{"formula": "a-InGaZnO₄ (cooling rate 270 K/ps)", "case": "Zn atom (neighbours O at 1.96, 2.03, 2.05 and 2.07 Å; H at 1.74 Å; nearest metal Zn at 2.74 Å; 1.74 Å from the defect) at interstitial H (charge 0; as H on metal; nearest metals Zn at 1.7 Å, In at 2.1 Å, Ga at 2.7 Å, Zn at 2.8 Å and Ga at 3.0 Å)", "xc": "DFT-r2SCAN", "remark": "a learned potential made the glass; the structure isn't a minimum in HSE06; this form is never the stable one in HSE06", "net s spin on the atom (in its PAW sphere) [electrons]": -0.006, "net p spin on the atom (in its PAW sphere) [electrons]": 0.001, "net d spin on the atom (in its PAW sphere) [electrons]": 0.064}